Simulation summary

Compound	Space group	Method	Energy of formation [eV per atom]
monoclinic NaO8V3	P21/m	r²SCAN+rVV10	-2.51